Calculated properties

| Compound | System | Method | Remark | off-normal tilt of the molecular chains [degrees] |
|---|---|---|---|---|
| bare Ru(0001) | ordered monolayer of the thiol C6H6S (R-SH → RS* + ½ H2, R = phenyl), 3.17 molecules per nm², 1 per cell | rev-vdW-DF2 | this kind of calculation missed its lab check; such tilts were far too large | 64 |
| bare Cu(111) | ordered monolayer of the thiol C7H8S (R-SH → RS* + ½ H2, R = benzyl), 3.64 molecules per nm², 1 per cell | rev-vdW-DF2 | this kind of calculation missed its lab check; without the metal adatoms that real thiolates bind; such tilts were far too large | 51 |
| clean W(110) | ordered monolayer of the amine C4H11N (R-NH2 → RNH2*, R = butyl), surface density 3.54 molecules per nm², 1 in each cell | rev-vdW-DF2 | this kind of calculation missed its lab check; such tilts were far too large | 59 |
| bare α-Al2O3(0001) | ordered monolayer of the sulfonic acid C18H38O3S (R-SO3H → RSO3* + H*, R = octadecyl, H* on a surface anion), 2.56 molecules per nm², 1 per cell | rev-vdW-DF2 | this kind of calculation missed its lab check; such tilts were far too large | 63 |
| bare Cu2O(111) | ordered monolayer of the carboxylic acid C11H5F17O2 (R-COOH → RCOO* + H*, R = 1H,1H,2H,2H-perfluorodecyl, H* on a surface anion), 3.23 molecules per nm², 1 per cell | rev-vdW-DF2 | this kind of calculation missed its lab check; such tilts were far too large; a non-stoichiometric surface may be more stable; includes a rearrangement of the surface | 39 |
| (-111) face of bare monoclinic HfO2 | ordered monolayer of the phosphonic acid C12H11O3P (R-PO(OH)2 → RPO3H* + H*, R = biphenyl-4-yl, H* on a surface anion), surface density 2.29 molecules per nm², 1 in each cell | rev-vdW-DF2 | this kind of calculation missed its lab check; such tilts were far too large | 57 |
| clean Mo(110) | ordered monolayer of the carboxylic acid C11H5F17O2 (R-COOH → RCOO* + ½ H2, R = 1H,1H,2H,2H-perfluorodecyl), surface density 2.86 molecules per nm², 1 in each cell | rev-vdW-DF2 | this kind of calculation missed its lab check; such tilts were far too large; a carboxylate has bent over, and binds through its carbon too | 45 |
| clean Co(0001) | ordered monolayer of the thiol C8H18S (R-SH → RS* + ½ H2, R = octyl), surface density 4.76 molecules per nm², 1 in each cell | rev-vdW-DF2 | this kind of calculation missed its lab check; such tilts were far too large | 38 |